DFT results

| crystal | case | functional | remark | energy of the pre-reaction complex relative to the gas-phase molecule and the bare glass [eV] |
|---|---|---|---|---|
| a-As2Se3 | reaction Se-Se + HCl → Se-Cl + H-Se of one molecule with one Se-Se bond, one bond chosen as typical (2.33 Å), attacked Se coordinated by 1 Se and 1 As, leaving Se by 1 Se and 1 As, angle to the bond 108° | PBE0-D3(BJ) on r²SCAN+rVV10 geometries | not checked against measurements; a learned potential made the glass | -0.38 |
| a-GeSe | reaction Ge-Ge + CH3OH → Ge-OCH3 + H-Ge of one molecule with one Ge-Ge bond, representative 2.6 Å Ge–Ge bond, attacked Ge with 3 Se + 1 Ge neighbours, leaving Ge with 2 Se + 1 Ge at 94° and 103° to the bond | PBE0-D3(BJ) on r²SCAN+rVV10 geometries | not checked against measurements; a learned potential made the glass | 0.11 |
| amorphous SiBCN with 8 at.% H (Si28B24N54C8H10 model) | reaction Si-C + CH3OH → Si-OCH3 + H-C of one molecule with one Si-C bond, site selected as typical, Si–C distance 1.9 Å, first shell of 3 N and 1 C for the attacked Si, 2 B and 2 Si for the leaving C, Si–C–neighbor angles 99°, 107°, 119° | r²SCAN+rVV10 | not checked against measurements; the glass is a bond-switching model; other bonds change too; this glass's gap and easiest reactions may be those of defects | -1.14 |
| a-GeS2 | reaction Ge-S + H2S → Ge-SH + H-S of one molecule with one Ge-S bond, scission of a representative 2.21 Å bond, with 4 S around the attacked germanium and 2 Ge subtending 98° at the leaving sulfur | PBE0-D3(BJ) on r²SCAN+rVV10 geometries | not checked against measurements; a learned potential made the glass | 0.19 |
| a-GeSe2 | reaction Se-Se + H2S → Se-SH + H-Se of one molecule with one Se-Se bond, at one 2.34 Å bond picked for a low transition state and for a low product, with the attacked Se bonded to 1 Se and 1 Ge, and the leaving Se to 1 Se and 1 Ge at an angle of 101° to the bond | PBE0-D3(BJ) on r²SCAN+rVV10 geometries | not checked against measurements; a learned potential made the glass; counted from a lower form of the glass | -0.58 |